Computed values

Substitutional O on the F site in F₂HIn (P4/mmm) (12.5% O doping) was studied in LDA, where its net spin magnetic moment per cell equals 0.969 μ_B and its largest atomic spin magnetic moment equals 0.908 μ_B.
Within LAK, a neutral vacant F site in ordered Rb₀.₅Na₀.₅F (R-3m) (calculated in a cell of 28 atoms) is found to have a net spin magnetic moment per cell of 1 μ_B and a largest atomic spin magnetic moment of 0.027 μ_B.
Within WC, a neutral vacant Ta site in monoclinic lanthanum orthotantalate (calculated in a cell of 24 atoms) is found to have a net spin magnetic moment per cell of 1 μ_B and a largest atomic spin magnetic moment of 0.368 μ_B.
A neutral N vacancy in a sheet of BN (under +1.6% of biaxial strain in its plane, 32-atom cell) was studied in PBE, where its net spin magnetic moment per cell equals 1 μ_B and its largest atomic spin magnetic moment equals 0.098 μ_B.